| Formula | Space group | System | Method | Result |
|---|---|---|---|---|
| rhombohedral Ag5Sn | #155 | +1.2% isotropic strain within the (10-10) plane | r2SCAN | theoretical E_gap 0.00 eV |
| RbKMgO2 | I4mm | - | PBEsol | average volume per atom 22.0 Å^3/atom |
| trigonal K3NaMoWO8 | #156 | +0.5% strain applied along the [11-20] axis | r2SCAN | theoretical smallest direct gap 5.059 eV |
| hexagonal Mg2RuAl | #194 | - | vdW-DF-cx | N(E) within ~0.2 eV of EF 0.471 states/eV per atom |